{"compound": "Ti(CH3CH(CH3)O)(CH3C(CH3)O) adsorbed on N/Ti-terminated TiN(100)", "method": "rev-vdW-DF2", "nearest-neighbour Ti_ads–N_surf distance [angstrom]": 1.97, "minimum Ti-Ti bond length between adsorbate and surface [angstrom]": 2.92, "nearest-neighbour O_ads–Ti_surf distance [angstrom]": 2.14, "nearest-neighbour C_ads–Ti_surf distance [angstrom]": 2.50, "longest C–C bond in the adsorbed species [angstrom]": 1.53, "longest intra-adsorbate Ti-O bond length [angstrom]": 1.92}